Calculated properties

AgScSe2 in P-3m1, no. 164 / strained cells' levels (r2SCAN, without spin-orbit coupling) / holes' deformation potential: 2.2 eV
SrCdSnGeO6 in R3 / HSE / magnetic moment: 0.0 μB per atom
BaOsIrB2 in I-4m2, no. 119 / Meep, on r2SCAN / wire-grid extinction ratio at 248 nm: 47.5 dB / wire-grid transmittance at 248 nm: 42 %
SrCu9Au4 in I4/mcm, no. 140 / phonons alone in r2SCAN, at 300 K / mean free path of electrons at 300 K in r2SCAN: 17.8 nm
ThSc3Ru4 in R-3m / r²SCAN / volume: 18 Å³ per atom
Na2Mg2Al(PO4)3 in Iba2, no. 45 / r²SCAN (remark: without LO-TO splitting) / highest zone-center phonon: 1172 cm⁻¹
MnCr2O6 in P42/mnm, (110) surface / r²SCAN / work function: 6.5 eV
HgAs2O6 in P-31m, no. 162, temperature: 300, grain: 50 / Boltzmann equation in PET-MAD, on a structure that the potential relaxed and DFT didn't / mean lattice thermal conductivity at 300 K by the Boltzmann equation in a learned potential: 8.11 W/(m K) / lattice thermal conductivity in its best direction at 300 K by the Boltzmann equation in a learned potential: 10.43 W/(m K) / lattice thermal conductivity in its worst direction at 300 K by the Boltzmann equation in a learned potential: 3.47 W/(m K) / ratio of the best direction's lattice thermal conductivity to the worst's at 300 K by the Boltzmann equation in a learned potential: 3.00 / mean lattice thermal conductivity with one isotope of each element at 300 K by the Boltzmann equation in a learned potential: 8.14 W/(m K) / mean width of the phonons, as a share of their frequency, at 300 K by the Boltzmann equation in a learned potential: 1.12 %
NH4Cl in P4/nmm, no. 129 / rev-vdW-DF2 / formation energy: -0.6 eV per atom; vs expt.: NH4Cl (cubic, Pm-3m): formation enthalpy -315.4 kJ/mol (293 K)
(10-14) Ta6Zn7 surface in R-3m, no. 166 / r²SCAN / surface energy: 2.5 J/m²
PtAu2Al6 in I4/mcm, no. 140 / r²SCAN / volume: 17 Å³ per atom
Sr3CaSc3In4GaO16 in Pm / r²SCAN / formation energy: -2.8 eV per atom